Within HSE06 on r2SCAN geometries, an O atom (bonded to 2 Ga and 1 Zn; 3.04 Å from the defect) at an O vacancy holding one H (charge -1; as H on metal; the missing O was bonded to 2 In and 2 Ga; nearest metals Ga at 1.8 Å, Ga at 2.3 Å, In at 2.5 Å, Zn at 3.4 Å and In at 3.5 Å) in a-InGaZnO₄ cooled at a rate of 270 × 10¹² K/s (remark: such values missed their lab check; a learned potential made the glass; the structure isn't a minimum in HSE06; it may ionize in a larger cell; metals trap two of the electrons, and in HSE06 such forms are almost never as stable as charge +1; includes a lasting rearrangement of the glass) is found to have a NQCC C_Q for ¹⁷O of 5.15 MHz.

gaseous Ir(hfac)(CO)2⁻ (doublet, anion of: dicarbonyl(hexafluoroacetylacetonato)iridium) was studied in ωB97X-D3(BJ), where its central atom–ligand distance d(Ir–O) equals 2.029 Å, its central atom–ligand distance d(Ir–C) equals 1.837 Å, its angle C-Ir-C equals 91 °, its minimum bond angle θ(C–Ir–O) equals 89 °, its widest angle at iridium between Ir–C and Ir–O bonds equals 180 ° and its angle O-Ir-O equals 90 °.

A Zn atom (with a share of the trapped electrons; neighbours O at 1.91 and 1.93 Å; nearest metal In at 2.57 Å; 4.62 Å from the defect) at interstitial H (charge -1; as a hydroxyl; nearest metals In at 2.6 Å, Ga at 2.6 Å, Ga at 2.8 Å, In at 2.8 Å and In at 3.1 Å) in In-Ga-Zn oxide (amorphous, 10:1:1 metal atomic ratio) was studied in r²SCAN (remark: a learned potential made the glass; it may ionize in a larger cell; metals trap two of the electrons, and in HSE06 such forms are almost never as stable as charge +1; includes a lasting rearrangement of the glass), where its change in atomic-sphere s occupancy Δns (same atom, with the defect minus without) equals 0.14.

An O atom (neighbours Zn at 1.95 Å (which has 4 O), Zn at 1.96 Å (4 O), Zn at 2.06 Å (5 O), In at 2.08 Å (3 O); 4.86 Å from the defect) at an O vacancy holding one H (charge 0; as H on metal; the missing O was bonded to 3 Zn; nearest metals Zn at 1.6 Å, Zn at 1.7 Å, Zn at 2.8 Å, Zn at 3.1 Å and In at 3.2 Å) in In-Zn-O in the amorphous phase (In:Zn at. ratio 1:2) was studied in r²SCAN (remark: a learned potential made the glass; this form is never the stable one in HSE06), where its site-projected s spin magnetisation (PAW sphere) equals 0.004 electrons and its spin-up minus spin-down p occupancy of the atom's PAW sphere equals 0.069 electrons.

The etch step (*Si)2(*SiF)CF + F2(g) → (*Si)2CF2 + *SiF2 (F2 breaking the C-Si dimer bond; C in place of the reacting Si atom) on fluorine-passivated Si(100)-2×1 surface with one fluorine atom on each dimer atom (1.18 nm² cell) was studied in HSE06-D3(BJ)//r2SCAN+rVV10 (remark: its k-points omit Γ, so the gap may be too wide), where its calculated initial thin-slab band gap including surface states equals 1.84 eV, its slab valence band maximum (VBM) including surface states, relative to vacuum, before reaction equals -7.12 eV, its lowest unoccupied level of the slab relative to the vacuum level before reaction equals -5.28 eV, its calculated electronic gap of the thin product slab (surface states included, no gas-phase products present) equals 1.92 eV, its vacuum-aligned highest occupied level of the product slab, free of gaseous products equals -7.16 eV and its vacuum-referenced energy of the slab's lowest unoccupied state after reaction and desorption of any volatile product equals -5.25 eV.

The initial uptake of tricarbonyl(trimethylenemethane)ruthenium after the inhibitor acetylacetone (enol) (100 Pa; a full layer wherever it stays) on wurtzite CoO(0001) with 5.7 bridging OH per nm² (a model of cobalt's native oxide) versus amorphous SiO2 with 4.1 OH per nm² (precursor at 10 Pa) was studied in transition-state theory on r2SCAN+rVV10 (no better than guessing on published processes) (remark: this method missed its lab check on sticking probabilities; first steps on ideal surfaces, not a film's selectivity; one patch of a glass that a learned potential made; the reference surface relaxed to a lower form; the slab has a lower form; this approach missed its lab check on selectivity; uptake on oxidised Co is rough), where its log10 of the uptake rate ratio, surface-oxidized Co versus SiO₂, 150 °C equals -18.8.

Within PBE0-D3(BJ)/SMD//B3LYP-D4 with no outer waters, the reaction [GeF₄(OH)(H₂O)]⁻ + HF ⇌ [GeF₅(H₂O)]⁻ + H₂O in aqueous solution (remark: not checked against measurements, and ωB97M-V/SMD's mean absolute error on binding constants is 8.1 log units) is found to have a base-10 logarithm of the equilibrium constant at 25 °C of 6.7.

Within PW6B95-D3(BJ)//ωB97X-D3(BJ), the gas-phase abstraction Rh(cod)Cp + H → Rh(cyclo[CH2CH2CHCHCH2CHCHCH])Cp + H2 (cod: 1,5-cyclooctadiene) (remark: the same calculation in ωB97M-V missed its lab check on transition metals' reaction enthalpies) is found to have a ΔHr(T = 298 K) of -71.1 kJ/mol.